Calculated properties

## *CFO → *CF + *O over Ir(111)
rev-vdW-DF2 results
O-C bond length in the transition state (breaking bond): 1.90 Å
abs(ν$_{imag}$) at the TS, rigid slab: 519 1/cm
total net Bader charge of the adsorbed species in the TS geometry: -0.79 e
ZPE difference between transition state and initial state: -0.07 eV

## the reaction HCOOH* → CHOH* + O* on Ru(10-15)
rev-vdW-DF2 results
O-C bond length in the transition state (breaking bond): 1.87 Å
abs(ν$_{imag}$) at the TS, rigid slab: 390 1/cm
total net Bader charge of the adsorbed species in the TS geometry: -0.71 e
ZPE difference between transition state and initial state: -0.04 eV

## the reaction cyclo[CH(O)CHCH2CH2CHCH]* → chd* + O* on Rh(211), chd: 1,3-cyclohexadiene
rev-vdW-DF2 results
O-C bond length in the transition state (breaking bond): 1.89 Å
abs(ν$_{imag}$) at the TS, rigid slab: 318 1/cm
total net Bader charge of the adsorbed species in the TS geometry: -0.65 e
ZPE difference between transition state and initial state: 0.00 eV

## surface reaction CO$_{2}$* → CO* + O* on the Ni-terminated δ-Ni$_{2}$Si(100) surface (axes b < a < c)
rev-vdW-DF2 results
O-C bond length in the transition state (breaking bond): 1.61 Å
abs(ν$_{imag}$) at the TS, rigid slab: 365 1/cm
total net Bader charge of the adsorbed species in the TS geometry: -1.15 e
ZPE difference between transition state and initial state: -0.05 eV